gaseous Cu(acac)(C2H4), name: (acetylacetonato)(ethylene)copper by binary-encounter-Bethe (BEB) theory on G0W0 levels//ωB97X-D3(BJ) (remark: not checked against measurements) → electron-impact TICS at 70 eV 24.7 Å², electron-impact TICS at 100 eV 24.9 Å², electron-impact TICS at 200 eV 21.1 Å², electron-impact TICS at 500 eV 13.3 Å², electron-impact TICS at 1000 eV 8.31 Å²
InGaZnO₄ (amorphous), In atom (bonded to 5 O and 1 H; to 6 O without the defect; 2.08 Å from the defect) at an O vacancy with one H 3.5 Å away (charge -1; as H on metal; the missing O was bonded to 3 In and 1 Zn; the metals nearest to the vacant site are Zn at 1.5 Å, Zn at 1.7 Å, Zn at 1.8 Å, Zn at 2.4 Å and Zn at 3.2 Å) by LAK on r2SCAN geometries (remark: such values missed their lab check, which had only other elements; a learned potential made the glass; metals trap two of the electrons, and in HSE06 such forms are almost never as stable as charge +1; includes a lasting rearrangement of the glass) → ¹¹⁵In nuclear quadrupole coupling constant (C_Q) 142 MHz
aminated monoclinic HfO2(001), with 3.8 bridging NH2 and 3.8 bridging OH per nm², surface O atom (bonded to 2 Hf, and to Mo of the adsorbate; accepting an H bond from O; 0.3 Å below the adsorbate-free surface's top heavy atom) beside the adsorbed product of the step N-H* + MoO2Cl2 → N-MoO2Cl* + HCl, coverage 0.95 per nm² by PBEsol ΔSCF on r2SCAN+rVV10 geometries (remark: its lab check passed, but had no case like this; the surface is metastable, as it has a lower form; the product may have lower forms) → BE(O 1s) relative to E_vac of the surface prior to adsorption (single-line experimental calibration) 534.96 eV, ΔBE(O 1s) vs. the substrate peak 0.15 eV
HfSiO4 in I41/amd, P on Si's site next to Y on Hf's site, charge -2, C1 symmetry, atom: the defect's P, with 3 O and 1 Si as neighbours by HSE06 at r2SCAN's lattice → Einstein wavenumber ν̃_E in the stiffest direction with the remaining atoms held fixed 751 cm⁻¹
α-cristobalite SiO₂(101) surface with 4.9 single silanol groups/nm², reaction O-H* + GeCl4 + H2O → O-GeCl3* + HCl + H2O (first ligand exchange), lateral cell size 1.63 nm² by HSE06-D3(BJ)//r2SCAN+rVV10 with a ωB97M-V cluster correction (remark: r2SCAN+rVV10 missed its lab check on barriers; a higher saddle may lie on the way; a lower path may exist) → ΔE‡ relative to the adsorbed reactants 0.78 eV, E(TS) − E(separated reactants) -0.48 eV, ΔE‡_rev (from an intermediate) 0.39 eV, overall barrier for reaction and desorption, taken as the largest uphill energy difference from any earlier to any later state 1.21 eV
intermetallic RuAl in #221, Cr on Ru's site at the top of the slip by [001] on (110) by PBEsol on r2SCAN geometries (remark: not checked against measurements; the straight path's top, though a path that relaxes sideways is lower) → E_seg at the near-fault site favoured by r2SCAN but not by this method, negative for binding -0.053 eV
4H-SiC (space group P6₃mc) in which Tl replaces 6.25% of the Si atoms (3.0×10²¹ cm⁻³), dopants: neutral and periodic, site: hexagonal, neighbors: 4 C, lattice: undoped r2SCAN, site symmetry: 3m, SOC: off by TASK on r2SCAN geometries (remark: not checked against measurements; another form is close in energy, and other methods may prefer it; its carriers are neither clearly free nor bound; the conduction band edge is ill-defined) → change in energy on doping of the lowest minority-spin level arising from the splitting of the conduction band edge -0.072 eV, spectral weight w of the lowest-lying sublevel of the minority-spin conduction-band edge 22 %, shift of the second-lowest minority-spin CBM-derived level upon doping 0.189 eV, share of the conduction-band-edge spectral weight in its second-lowest split component (minority spin) 29 %, minority-spin doping-induced shift of the third-lowest split conduction band edge level 0.653 eV, spectral weight of the third-lowest level into which the conduction band edge splits, minority spin 27 %
aluminum nitride AlN, point defect Na_{Al}, charge 0, spin 1, about Cs symmetry, nucleus: N with 3 Al at 1.81 to 1.82 Å and 1 Na at 2.15 Å, 3.6 Å from the atom with the most spin by HSE06 → p-projected spin magnetization within the atom's PAW sphere 0.044 electrons
Zn/Hf co-substituted wurtzite GaN with cation-site fractions of 8.33% Zn and 8.33% Hf, (0001)-oriented film at +2% biaxial strain, single Ga₄₀Zn₄Hf₄N₄₈ special quasirandom structure by r2SCAN+rVV10 (remark: not checked against measurements) → open-circuit longitudinal sound velocity along the c axis 7.05 km/s
Ir5 cluster adsorbed on the clean (1̄11) surface of monoclinic ZrO₂, lowest-energy 2D structure, lying flat by r2SCAN+rVV10 (remark: the flat form isn't level) → shortest Ir-Ir internuclear distance in the cluster 2.36 angstrom, closest contact with a surface O atom 1.94 angstrom, Q_Bader of the cluster -0.13 e, m_s of the cluster (Hirshfeld, net) 4.8 μ_B, adhesion energy of the cluster to the support, without cluster relaxation energy (positive = attractive) 7.53 eV
initially unpassivated, dimerized germanium (100) in the buckled p(2×2) structure, after adsorbing 12.5 nitrogen atoms per nm², removal of one surface atom as Ge(g), A = 1.28 nm² per surface cell by HSE06//r2SCAN+rVV10 (remark: not checked against measurements; a rebuilt layer, which a real surface needn't reach; an upper bound) → energy of removal at the most favourable site found, using surface ligands where any are needed 4.13 eV
bare (111)-oriented iridium surface, C atom (in CH3; bonded to 3 H, and to Ir of the surface) of the adsorbed product of the step AlMe2(OiPr) → AlMe(OiPr)* + Me*, adsorbate coverage of 0.98 per nm² by r2SCAN+rVV10 (remark: the product may have lower forms) → bond length d(C-H) 1.09 angstrom, carbon–iridium bond distance to the surface 2.11 angstrom, Δz above the uppermost heavy atom of the adsorbate-free surface 2.2 angstrom